First-principles data

At the r²SCAN-L level, Co2ZrGe2 (I4/mmm) (+1.6% biaxial strain in the (110) plane) shows a mean density of states in a window of roughly ±0.2 eV centred on E_F of 0.615 states/eV per atom.